DFT results

YNi4Zn8 [C2/m], neutral Zn-on-Ni antisite, 26-atom cell, from the pure elements
functional: PBEsol
formation energy: 0.32 eV

Sc2InN [Cmcm], neutral Sc vacancy (4-fold site), 32-atom cell
functional: LDA
density of states within about 0.4 eV of the Fermi level: 0.522 states/eV per atom

Cs2FeH6Na(11-20) slab [No. 164], 12.3 Å slab
functional: HSEsol
net magnetic moment: 0.10 μB per atom

FePt2W(110) slab [No. 123], 3.8 Å slab
functional: r²SCAN
work function: 4.81 eV

HfIn2Pd4Sb2Ti3 [No. 5]
functional: HSE06
remark: doubtful
mean electron effective mass: 0.85 electron masses

Au6CuSn12 [R-3], (11-20) surface, 12.1 Å film
functional: HSE06
density of states within about 0.2 eV of the Fermi level: 0.387 states/eV per atom

CuTaZn2(110) slab [No. 99], 5.9 Å slab
functional: r²SCAN
surface energy: 1.90 J/m²

Al9Mn3Si [No. 194], Pb substitutional on Al (13-fold site), 1 out of 18
functional: r²SCAN
largest spin moment on one atom: 2.143 μB

Au2BaSi(110) slab [No. 141], 3.8 Å slab
functional: HSE06
calculated smallest direct gap: 0.717 eV

CaP3 [C2/m], (110) surface, 10.6 Å film
functional: HSE06
density of states within about 0.2 eV of the Fermi level: 0.340 states/eV per atom

Cu2MoNi(110) slab [No. 99], 5.5 Å slab
functional: r²SCAN
mean distance to the nearest neighbour: 2.471 Å
distance between the film's outermost nuclei: 3.586 Å
shortest distance between two atoms: 2.436 Å

AlBeInSe4 [No. 82], neutral antisite Al on the In sublattice, 56-atom supercell
functional: evGW0@PBEsol
calculated widest gap near the Fermi level: 2.760 eV
calculated gap between filled and empty levels: 2.760 eV